Simulation summary

Formula, Case, Theory, Remark, Result
freestanding (110)-oriented monoclinic HfO2 (P21/c) thin film with a thickness of 8 cation layers, adsorbate density 3 H2O/38 Å² on each face, r2SCAN on r2SCAN+rVV10 geometries, not checked against measurements; sensitive to the arrangement of H, magnitude of the vacuum-level offset between the two faces 0.01 eV
freestanding (001)-oriented monoclinic ZrO2 (P21/c) thin film with a thickness of 6 cation layers, adsorbate density 1 HF/27 Å² on each face, HSE06 on r2SCAN+rVV10 geometries, not checked against measurements; sensitive to the arrangement of H, magnitude of the vacuum-level offset between the two faces 0.00 eV; IP − IP_bare (each from the bulk valence band edge and averaged over both faces) 0.22 eV